Relaxed structures from a DFT study of these cases:
- an O vacancy with added 2 H near the interface of orthorhombic Hf0.5Zr0.5O2(100) on amorphous SiO2
- an O vacancy near the interface of orthorhombic Hf0.5Zr0.5O2(100) on amorphous SiO2

They can include metastable forms and reference structures, such as a clean host or a free molecule. Learned potentials proposed many of the starting structures, and made any amorphous part.

A periodic cell (H2Hf25O173Si37Zr25, charge -2), relaxed in r2SCAN:
262
Lattice="11.3069 0 0 0.0483 11.343 0 0 0 25.8547" pbc="T T T"
O 6.729 1.072 0.112
O 2.881 6.009 0.133
O 9.31 1.883 0.241
O 4.946 7.65 0.208
O 7.267 8.849 0.228
O 0.357 6.794 0.277
O 2.443 10.927 0.342
O 4.886 4.135 0.353
Zr 2.413 1.85 0.944
Zr 9.113 4.132 0.929
Hf 1.099 4.99 0.952
Hf 3.561 9.326 1.074
Zr 11.299 8.613 1.176
Hf 5.905 2.793 1.326
Zr 4.646 5.842 1.291
Zr 6.837 10.71 1.255
Hf 10.463 0.62 1.417
Hf 8.232 7.406 1.384
O 4.253 1.604 1.734
O 8.798 10.751 1.702
O 10.917 3.685 1.79
O 6.603 6.2 1.817
O 1.869 8.446 1.843
O 0.942 1.099 2.428
O 7.686 3.327 2.387
O 2.023 3.424 2.396
O 5.321 10.091 2.378
O 8.899 5.619 2.547
O 9.914 7.936 2.537
O 3.185 5.6 2.634
O 4.163 7.926 2.638
O 11.039 10.247 2.645
O 6.481 1.031 2.693
O 5.279 4.057 2.948
O 0.691 6.128 2.892
O 7.485 8.679 2.934
O 3.013 10.723 2.977
O 9.783 1.623 3.069
Zr 4.609 0.521 3.61
Zr 0.261 2.864 3.609
Zr 7.068 5.129 3.636
Zr 2.428 7.353 3.625
Zr 9.276 9.708 3.714
Hf 7.944 1.819 4
Hf 3.421 4.099 4.004
Hf 10.308 6.314 4.009
Hf 5.659 8.603 3.959
Hf 1.259 10.895 3.964
O 3.482 2.002 4.39
O 5.83 6.543 4.425
O 10.327 4.242 4.468
O 1.235 8.816 4.459
O 8.069 11.1 4.487
O 0.504 1.298 5.007
O 7.286 3.565 5.02
O 9.564 8.109 5.036
O 5.06 10.351 5.008
O 2.749 5.838 5.101
O 1.678 3.577 5.188
O 8.483 5.825 5.188
O 3.944 8.089 5.22
O 10.699 10.409 5.217
O 6.168 1.308 5.261
O 9.155 2.009 5.709
O 4.665 4.261 5.67
O 0.178 6.54 5.681
O 6.951 8.818 5.665
O 2.472 11.098 5.67
Zr 2.325 1.825 6.276
Zr 9.114 4.079 6.298
Zr 4.572 6.37 6.287
Zr 0.048 8.675 6.291
Zr 6.846 10.919 6.289
Hf 10.38 0.639 6.616
Hf 5.854 2.894 6.631
Hf 1.363 5.172 6.65
Hf 8.119 7.417 6.588
Hf 3.622 9.681 6.602
O 6.431 6.17 7.044
O 4.162 1.712 7.099
O 10.961 4.01 7.11
O 1.93 8.511 7.066
O 8.68 10.832 7.15
O 0.845 1.175 7.585
O 9.875 7.988 7.636
O 5.371 10.248 7.637
O 7.623 3.456 7.686
O 3.159 5.671 7.681
O 11.078 10.26 7.747
O 8.792 5.692 7.826
O 4.298 7.995 7.835
O 6.554 1.2 7.871
O 1.992 3.438 7.878
O 9.767 1.861 8.323
O 0.745 6.279 8.319
O 7.466 8.379 8.318
O 3.035 10.766 8.325
O 5.237 3.951 8.376
Zr 0.196 2.919 8.934
Zr 6.923 5.265 8.914
Zr 2.527 7.462 8.881
Zr 8.996 9.76 8.941
Zr 4.806 0.586 8.952
Hf 1.194 10.861 9.119
Hf 10.199 6.469 9.175
Hf 7.928 1.986 9.286
Hf 3.426 4.044 9.317
Hf 5.723 8.804 9.319
O 1.196 8.781 9.597
O 3.423 1.904 9.708
O 5.703 6.648 9.668
H 8.617 0.196 9.789
O 10.345 4.392 9.809
O 0.543 1.25 10.11
O 2.718 5.849 10.239
O 9.563 8.165 10.253
O 10.693 10.362 10.316
O 7.3 3.708 10.367
O 8.419 5.971 10.402
O 4.868 10.491 10.447
O 6.223 1.439 10.53
O 3.871 8.216 10.532
O 1.656 3.556 10.603
O 4.693 4.385 10.972
O 0.032 6.592 10.99
O 6.924 8.866 11.032
O 9.181 2.216 11.067
O 2.165 10.857 11.075
Zr 4.465 6.454 11.443
Zr 0.147 8.7 11.414
Zr 2.339 1.557 11.494
Zr 9.034 4.264 11.482
Hf 10.167 0.488 11.568
Zr 6.65 10.929 11.628
H 4.04 2.344 11.816
Hf 1.242 5.279 11.8
Hf 8.241 7.543 11.862
Hf 5.794 3.038 12.062
O 6.407 6.336 12.166
O 8.51 11.071 12.201
O 1.842 8.334 12.284
Hf 3.363 9.647 12.295
O 10.912 3.966 12.466
O 0.398 1.482 12.612
O 2.982 5.834 12.824
O 9.918 8.201 12.884
O 10.966 10.391 12.943
O 3.375 0.588 13.039
O 8.81 5.782 12.998
O 5.989 1.232 13.081
O 7.487 3.757 13.213
O 4.64 7.689 13.226
O 5.269 10.267 13.196
O 1.989 3.28 13.251
Si 0.374 2.885 13.372
Si 6.127 7.18 13.594
O 7.338 8.205 13.606
O 4.638 3.534 13.697
O 0.768 5.852 13.742
Si 4.799 0.385 13.813
Si 10.344 9.319 13.991
Si 7.829 5.094 14.125
O 2.761 9.8 14.243
Si 2.238 6.127 14.308
Si 3.216 3.553 14.394
O 6.509 5.949 14.633
O 11.123 2.72 14.837
O 0.289 8.777 14.845
O 9.194 9.647 15.097
O 2.842 4.9 15.191
Si 1.87 8.915 15.207
O 2.458 7.404 15.25
O 4.802 0.644 15.439
O 2.908 2.354 15.459
O 8.729 4.947 15.477
O 0.383 0.302 15.954
Si 11.124 1.796 16.151
Si 4.133 1.819 16.357
O 9.503 7.365 16.418
O 9.562 1.634 16.546
O 5.092 3.133 16.559
Si 9.198 8.959 16.574
Si 9.422 5.771 16.688
O 1.76 9.539 16.737
O 10.834 5.045 17.043
Si 0.522 10.503 17.126
O 0.6 2.657 17.281
O 7.533 3.061 17.352
O 7.77 9.153 17.383
O 10.413 9.707 17.374
Si 8.767 2.172 17.836
Si 6.068 3.558 17.766
O 3.682 1.402 17.874
Si 11.135 3.83 18.086
O 8.652 5.571 18.088
O 6.11 5.135 18.164
O 0.73 0.035 18.478
O 8.202 0.9 18.642
O 9.796 3.1 18.689
Si 7.086 8.913 18.856
Si 7.361 5.806 18.989
O 5.597 2.714 19.066
O 5.476 9.061 19.167
Si 4.264 1.839 19.338
O 0.717 4.341 19.309
O 7.324 7.381 19.266
O 1.331 6.909 19.67
O 7.809 9.946 19.872
Si 8.476 0.042 19.975
O 0.619 9.386 20.01
Si 0.328 10.957 19.968
O 4.694 0.512 20.129
O 10.081 11.192 20.219
O 3.321 2.664 20.388
O 7.506 5.078 20.42
Si 1.199 5.445 20.353
O 3.123 8.736 20.435
Si 1.584 8.245 20.556
Si 4.731 8.797 20.607
O 2.661 5.104 20.916
O 1.044 0.451 21.1
O 7.933 0.891 21.212
O 5.107 4.376 21.186
O 5.238 7.442 21.338
Si 3.598 3.912 21.425
O 0.204 5.539 21.631
Si 4.701 0.158 21.714
Si 6.609 4.628 21.684
O 5.127 9.94 21.693
O 1.06 7.966 22.066
O 7.243 3.264 22.244
O 3.277 0.38 22.377
Si 7.238 1.668 22.41
Si 1.71 0.66 22.546
O 5.737 1.086 22.535
O 6.527 5.771 22.83
Si 0.466 6.636 22.809
Si 5.487 7.02 22.891
O 3.407 3.677 23.019
O 1.424 2.151 23.108
O 4.104 6.673 23.627
O 1.211 10.938 23.644
O 10.411 6.779 23.656
O 6.184 8.223 23.738
O 8.102 1.391 23.751
O 1.64 6.225 23.817
Si 2.523 2.861 24.121
Si 2.842 6.956 24.651
O 3.312 1.731 24.937
O 2.679 8.488 25.124
Si 5.879 8.682 25.246
Si 1.134 11.107 25.24
Si 7.931 1.909 25.255
Si 10.2 6.453 25.254
O 1.877 3.597 25.46
O 10.695 4.81 25.5
O 7.444 3.414 25.593
O 5.206 10.111 25.609
O 0.589 1.235 25.751
O 8.646 5.908 25.782
O 9.69 7.995 25.836
O 11.186 10.267 25.851

A periodic cell (H2Hf25O173Si37Zr25, charge -1, net moment 1 μB), relaxed in r2SCAN:
262
Lattice="11.3069 0 0 0.0483 11.343 0 0 0 25.8547" pbc="T T T"
O 11.176 10.268 -0.002
O 6.728 1.062 0.118
O 2.873 6.006 0.119
O 9.305 1.873 0.241
O 4.94 7.649 0.198
O 7.262 8.842 0.225
O 0.348 6.782 0.272
O 2.435 10.92 0.338
O 4.875 4.118 0.36
Zr 2.413 1.84 0.935
Zr 9.112 4.117 0.916
Hf 1.093 4.98 0.939
Hf 3.553 9.312 1.053
Zr 11.294 8.604 1.159
Hf 5.903 2.777 1.324
Zr 4.64 5.838 1.269
Zr 6.834 10.697 1.252
Hf 10.46 0.61 1.412
Hf 8.229 7.393 1.368
O 4.25 1.587 1.736
O 8.796 10.74 1.703
O 10.916 3.674 1.789
O 6.598 6.185 1.809
O 1.861 8.437 1.842
O 0.938 1.084 2.431
O 7.686 3.313 2.389
O 2.023 3.408 2.404
O 5.318 10.08 2.375
O 8.9 5.603 2.537
O 9.913 7.921 2.523
O 3.191 5.585 2.624
O 4.16 7.913 2.624
O 11.037 10.232 2.645
O 6.477 1.021 2.705
O 0.697 6.116 2.889
O 7.484 8.667 2.925
O 5.281 4.031 2.957
O 3.008 10.71 2.983
O 9.784 1.612 3.076
Zr 4.598 0.504 3.6
Zr 0.26 2.846 3.598
Zr 7.065 5.109 3.615
Zr 2.424 7.339 3.604
Zr 9.273 9.694 3.698
Hf 5.655 8.59 3.938
Hf 7.945 1.804 3.999
Hf 3.421 4.079 3.987
Hf 10.311 6.299 3.989
Hf 1.252 10.88 3.959
O 3.479 1.985 4.396
O 5.823 6.526 4.416
O 10.332 4.228 4.472
O 1.235 8.797 4.462
O 8.076 11.088 4.479
O 0.507 1.282 5.013
O 7.287 3.551 5.023
O 9.573 8.09 5.019
O 5.059 10.336 5.002
O 2.75 5.817 5.094
O 1.675 3.561 5.191
O 8.479 5.807 5.161
O 3.94 8.078 5.211
O 10.704 10.391 5.221
O 6.187 1.292 5.293
O 6.958 8.802 5.64
O 9.159 1.997 5.729
O 4.663 4.238 5.675
O 0.173 6.514 5.683
O 2.467 11.084 5.677
Zr 2.309 1.812 6.262
Zr 9.117 4.068 6.273
Zr 4.573 6.345 6.254
Zr 0.049 8.658 6.279
Zr 6.866 10.889 6.279
Hf 8.127 7.391 6.542
Hf 10.37 0.611 6.621
Hf 5.856 2.881 6.626
Hf 1.366 5.147 6.636
Hf 3.636 9.673 6.575
O 6.428 6.136 7.022
O 4.158 1.7 7.089
O 10.955 3.976 7.131
O 1.935 8.517 7.069
O 8.693 10.813 7.126
O 0.839 1.157 7.601
O 9.874 7.956 7.612
O 5.394 10.225 7.633
O 7.629 3.433 7.69
O 3.163 5.66 7.681
O 8.796 5.668 7.799
O 4.299 7.982 7.81
O 11.074 10.23 7.769
O 6.535 1.168 7.944
O 1.992 3.424 7.887
O 0.766 6.278 8.309
O 7.458 8.331 8.261
O 3.048 10.769 8.332
O 9.76 1.767 8.395
O 5.24 3.934 8.389
Zr 4.743 0.621 8.919
Zr 0.197 2.895 8.947
Zr 6.929 5.263 8.886
Zr 2.522 7.473 8.857
Zr 8.999 9.693 8.926
Hf 10.225 6.426 9.14
Hf 1.194 10.864 9.123
Hf 5.71 8.752 9.245
Hf 7.922 2.01 9.3
Hf 3.422 4.071 9.309
O 5.694 6.657 9.639
O 1.21 8.803 9.613
O 3.427 1.927 9.718
H 8.225 0.075 9.799
O 10.331 4.375 9.8
O 0.582 1.244 10.144
O 2.722 5.878 10.242
O 9.659 8.117 10.213
O 10.646 10.408 10.343
O 5.147 10.489 10.3
O 7.303 3.728 10.371
O 8.418 5.983 10.369
O 3.903 8.26 10.5
O 6.256 1.439 10.604
O 1.659 3.573 10.606
O 7.261 9.118 10.748
O 4.696 4.424 10.983
O 0.059 6.576 10.987
O 9.199 2.22 11.062
O 2.257 10.868 11.077
Zr 4.437 6.491 11.426
Zr 0.148 8.701 11.4
Zr 2.343 1.571 11.517
Zr 9.036 4.288 11.477
Hf 10.193 0.515 11.638
Zr 6.691 10.992 11.732
H 4.041 2.36 11.825
Hf 1.263 5.288 11.823
Hf 8.283 7.604 11.764
Hf 5.786 3.073 12.074
O 6.404 6.533 12.081
O 1.836 8.336 12.305
O 8.511 11.232 12.348
Hf 3.324 9.645 12.419
O 10.908 3.986 12.471
O 0.423 1.507 12.641
O 3.005 5.881 12.851
O 9.912 8.232 12.855
O 8.803 5.863 12.957
O 10.985 10.396 12.967
O 3.353 0.628 13.097
O 5.989 1.296 13.148
O 7.433 3.879 13.195
O 4.613 7.826 13.177
O 5.266 10.349 13.198
O 1.988 3.325 13.264
Si 0.377 2.92 13.392
O 7.298 8.456 13.394
Si 6.134 7.379 13.501
O 4.63 3.571 13.706
O 0.778 5.867 13.756
Si 4.785 0.457 13.856
Si 10.334 9.322 13.999
Si 7.81 5.217 14.095
Si 2.241 6.149 14.335
O 2.712 9.828 14.311
Si 3.215 3.58 14.418
O 6.542 6.177 14.554
O 11.104 2.742 14.842
O 0.264 8.751 14.855
O 9.169 9.636 15.088
O 2.846 4.926 15.216
O 2.459 7.427 15.279
Si 1.825 8.916 15.269
O 4.784 0.663 15.481
O 2.899 2.375 15.469
O 8.667 5.017 15.46
O 0.359 0.315 15.958
Si 11.106 1.813 16.157
Si 4.108 1.844 16.393
O 9.484 7.385 16.433
O 9.542 1.659 16.542
O 5.071 3.154 16.581
Si 9.162 8.975 16.583
Si 9.391 5.791 16.693
O 1.698 9.545 16.785
O 10.798 5.044 17.015
Si 0.471 10.534 17.153
O 0.59 2.675 17.275
O 7.516 3.068 17.369
O 7.726 9.163 17.37
O 10.361 9.743 17.381
Si 8.758 2.183 17.845
Si 6.054 3.567 17.791
O 3.649 1.424 17.9
Si 11.12 3.848 18.077
O 8.631 5.576 18.092
O 6.093 5.146 18.179
O 0.662 0.08 18.492
O 8.218 0.899 18.644
O 9.79 3.114 18.692
Si 7.058 8.923 18.855
Si 7.345 5.817 19.001
O 5.582 2.717 19.084
O 5.451 9.068 19.166
O 0.715 4.372 19.283
O 7.311 7.393 19.264
Si 4.246 1.849 19.364
O 1.329 6.93 19.664
O 7.788 9.952 19.863
Si 8.458 0.044 19.985
O 0.62 9.407 19.992
Si 0.299 10.973 19.989
O 4.678 0.517 20.143
Si 1.193 5.463 20.341
O 10.055 11.181 20.276
O 3.305 2.672 20.412
O 7.497 5.086 20.429
O 3.111 8.753 20.454
Si 1.572 8.264 20.554
Si 4.719 8.805 20.613
O 2.649 5.117 20.917
O 1.033 0.467 21.105
O 7.888 0.902 21.202
O 5.096 4.39 21.193
O 5.231 7.446 21.332
Si 3.587 3.93 21.434
O 0.19 5.551 21.613
Si 4.691 0.158 21.727
Si 6.598 4.634 21.693
O 5.128 9.944 21.699
O 1.029 7.982 22.06
O 7.227 3.269 22.257
O 3.264 0.368 22.388
Si 7.216 1.673 22.415
Si 1.7 0.662 22.55
O 5.715 1.094 22.556
O 6.519 5.778 22.838
Si 0.448 6.643 22.794
Si 5.48 7.026 22.883
O 3.398 3.696 23.03
O 1.422 2.152 23.118
O 4.094 6.683 23.62
O 10.396 6.768 23.647
O 1.194 10.937 23.643
O 8.092 1.386 23.747
O 6.179 8.229 23.73
O 1.624 6.233 23.802
Si 2.523 2.862 24.121
Si 2.829 6.954 24.636
O 3.315 1.732 24.939
O 2.663 8.484 25.125
Si 10.193 6.441 25.242
Si 5.876 8.682 25.236
Si 1.125 11.104 25.236
Si 7.926 1.898 25.251
O 1.874 3.589 25.466
O 10.691 4.797 25.494
O 7.437 3.402 25.597
O 5.202 10.108 25.608
O 0.585 1.231 25.755
O 8.641 5.895 25.775
O 9.684 7.985 25.825

A periodic cell (H2Hf25O173Si37Zr25, charge +4), relaxed in r2SCAN:
262
Lattice="11.3069 0 0 0.0483 11.343 0 0 0 25.8547" pbc="T T T"
O 11.173 10.268 0.023
O 2.861 5.986 0.128
O 6.735 1.031 0.163
O 4.942 7.63 0.177
O 9.3 1.839 0.295
O 0.326 6.732 0.302
O 7.259 8.799 0.256
O 2.44 10.885 0.359
O 4.846 4.04 0.457
Zr 2.459 1.803 0.914
Zr 9.128 4.07 0.917
Hf 1.085 4.924 0.885
Hf 3.54 9.234 0.964
Zr 11.295 8.575 1.129
Zr 4.643 5.823 1.217
Zr 6.837 10.654 1.25
Hf 10.479 0.573 1.421
Hf 5.938 2.721 1.37
Hf 8.237 7.345 1.365
O 4.277 1.524 1.797
O 10.936 3.637 1.83
O 6.595 6.122 1.843
O 8.805 10.684 1.76
O 1.858 8.409 1.876
O 5.365 10.064 2.443
O 0.953 1.04 2.473
O 7.724 3.272 2.454
O 2.064 3.361 2.461
O 9.935 7.875 2.526
O 8.921 5.555 2.564
O 4.187 7.889 2.607
O 3.295 5.543 2.67
O 11.059 10.181 2.675
O 6.536 0.977 2.765
O 0.747 6.065 2.933
O 7.504 8.594 2.983
O 9.811 1.561 3.145
O 5.331 3.891 3.085
O 3.038 10.681 3.079
Zr 2.448 7.283 3.549
Zr 4.628 0.468 3.598
Zr 0.3 2.794 3.586
Zr 7.068 5.05 3.608
Zr 9.274 9.637 3.664
Hf 5.649 8.55 3.928
Hf 7.978 1.771 4.021
Hf 3.454 4.01 3.99
Hf 10.334 6.248 3.956
Hf 1.276 10.83 3.951
O 3.499 1.907 4.511
O 10.367 4.178 4.536
O 5.83 6.484 4.463
O 1.262 8.73 4.501
O 8.14 11.054 4.592
O 9.602 8.022 5.026
O 0.528 1.217 5.062
O 7.334 3.504 5.11
O 2.774 5.76 5.12
O 5.075 10.305 5.081
O 8.483 5.762 5.159
O 3.945 8.051 5.235
O 1.697 3.491 5.257
O 10.705 10.308 5.252
O 6.195 1.256 5.359
O 0.186 6.443 5.736
O 6.969 8.774 5.683
O 4.672 4.175 5.76
O 2.435 11.008 5.786
O 9.188 1.95 5.851
Zr 9.156 4.044 6.244
Zr 4.586 6.295 6.222
Zr 0.121 8.559 6.219
Zr 2.349 1.737 6.28
Zr 6.871 10.847 6.256
Hf 10.414 0.519 6.53
Hf 8.13 7.33 6.476
Hf 1.419 5.082 6.617
Hf 3.677 9.63 6.587
Hf 5.883 2.839 6.658
O 6.447 6.098 7.048
O 1.964 8.487 7.138
O 10.979 3.894 7.234
O 4.178 1.649 7.257
O 8.636 10.773 7.316
O 9.889 7.898 7.609
O 0.787 1.133 7.665
O 3.191 5.629 7.719
O 7.681 3.403 7.794
O 8.833 5.632 7.778
O 4.325 7.95 7.834
O 5.451 10.191 7.758
O 11.069 10.157 7.8
O 6.561 1.132 8.042
O 2.08 3.352 7.96
O 7.487 8.287 8.291
O 0.808 6.2 8.351
O 3.08 10.772 8.433
O 5.311 3.894 8.476
O 9.705 1.556 8.561
Zr 9.173 9.473 8.789
Zr 6.971 5.26 8.853
Zr 2.527 7.411 8.86
Zr 4.786 0.57 9.001
Zr 0.308 2.915 8.964
Hf 10.277 6.294 9.117
Hf 1.223 10.819 9.117
H 10.05 0.869 9.156
Hf 5.684 8.661 9.235
Hf 3.5 4.043 9.349
Hf 7.795 2.101 9.402
O 5.687 6.594 9.649
O 1.169 8.805 9.641
O 10.278 4.271 9.825
O 3.635 1.945 10.047
O 0.531 1.195 10.198
O 9.766 8.033 10.168
O 2.764 5.8 10.282
O 8.437 5.973 10.348
O 10.362 10.514 10.305
O 7.264 3.741 10.505
O 3.866 8.168 10.467
O 7.554 9.407 10.54
O 5.123 10.334 10.492
O 6.41 1.214 10.634
O 1.637 3.522 10.616
O 0.058 6.5 11.014
O 9.131 2.104 11.124
O 4.69 4.311 11.127
O 2.179 10.862 11.142
Zr 4.449 6.421 11.448
Zr 0.165 8.638 11.414
Zr 2.235 1.585 11.53
Zr 9.061 4.315 11.516
Hf 8.324 7.661 11.628
Hf 10.265 0.535 11.765
Hf 1.308 5.285 11.901
Zr 6.592 10.789 11.914
O 6.45 6.736 12.015
O 1.842 8.201 12.245
Hf 5.9 3.11 12.268
Hf 3.314 9.539 12.31
O 10.891 4.001 12.502
O 0.423 1.544 12.732
O 8.512 11.341 12.694
O 9.845 8.253 12.821
O 3.076 5.877 12.894
O 8.815 5.947 12.887
O 3.465 1.097 13.004
O 10.987 10.343 12.958
O 4.596 7.911 13.102
O 7.147 8.861 13.058
O 6.054 1.275 13.193
O 1.94 3.415 13.31
O 7.368 4.057 13.272
O 5.058 10.451 13.265
Si 6.151 7.629 13.397
Si 0.344 2.976 13.491
H 8.531 11.068 13.63
O 4.565 3.491 13.689
O 0.839 5.911 13.785
Si 4.725 0.602 13.905
Si 10.355 9.259 14.023
Si 7.856 5.425 14.119
O 2.592 9.937 14.109
Si 2.306 6.2 14.375
Si 3.175 3.599 14.489
O 6.694 6.549 14.492
O 0.301 8.661 14.79
O 10.998 2.78 14.889
O 9.165 9.635 15.056
O 2.589 7.545 15.184
Si 1.852 8.99 15.186
O 2.909 4.983 15.254
O 8.68 5.141 15.448
O 4.704 0.747 15.505
O 2.814 2.408 15.513
O 0.325 0.364 15.94
Si 11.023 1.831 16.215
O 9.516 7.442 16.426
Si 4.03 1.91 16.473
O 9.463 1.641 16.572
O 4.979 3.232 16.584
Si 9.17 9.016 16.626
Si 9.406 5.856 16.742
O 1.744 9.632 16.667
O 10.79 5.072 17.028
Si 0.518 10.586 17.137
O 0.525 2.687 17.307
O 7.446 3.131 17.297
O 10.409 9.785 17.328
O 7.736 9.208 17.378
Si 6.002 3.64 17.788
Si 8.657 2.235 17.852
O 3.601 1.453 17.952
Si 11.067 3.872 18.115
O 8.601 5.632 18.093
O 6.066 5.217 18.164
O 0.782 0.057 18.487
O 8.06 0.992 18.667
O 9.704 3.167 18.675
Si 7.043 8.967 18.879
Si 7.315 5.865 19.018
O 5.539 2.781 19.07
O 5.433 9.097 19.161
O 0.685 4.37 19.304
O 7.313 7.44 19.282
Si 4.238 1.882 19.41
O 1.296 6.934 19.672
O 7.78 10.005 19.863
Si 8.433 0.107 19.965
O 0.546 9.401 20.024
Si 0.3 10.98 19.966
O 10.056 11.289 20.081
O 4.722 0.559 20.163
O 7.468 5.094 20.419
Si 1.169 5.469 20.352
O 3.07 8.781 20.432
O 3.281 2.68 20.453
Si 1.538 8.271 20.56
Si 4.68 8.82 20.598
O 2.619 5.13 20.95
O 1.002 0.45 21.122
O 5.078 4.401 21.211
O 7.955 0.913 21.251
O 5.183 7.45 21.315
Si 3.57 3.949 21.453
O 0.153 5.545 21.616
Si 4.705 0.162 21.739
Si 6.588 4.636 21.695
O 5.098 9.94 21.699
O 1.042 7.966 22.085
O 7.214 3.276 22.277
O 3.271 0.391 22.394
Si 7.228 1.68 22.428
Si 1.702 0.642 22.544
O 5.743 1.067 22.589
O 6.507 5.789 22.837
Si 0.426 6.63 22.785
Si 5.465 7.028 22.851
O 3.395 3.704 23.058
O 1.419 2.118 23.156
O 4.085 6.685 23.626
O 10.381 6.748 23.662
O 6.174 8.229 23.712
O 1.214 10.913 23.658
O 8.1 1.398 23.777
O 1.583 6.19 23.826
Si 2.537 2.835 24.11
Si 2.805 6.909 24.608
O 3.341 1.717 24.962
O 2.623 8.436 25.147
Si 10.181 6.404 25.234
Si 5.895 8.659 25.214
Si 1.131 11.089 25.236
Si 7.927 1.87 25.274
O 1.889 3.547 25.484
O 10.684 4.744 25.5
O 5.215 10.077 25.64
O 7.43 3.367 25.672
O 0.605 1.21 25.801
O 8.643 5.854 25.803
O 9.675 7.954 25.837
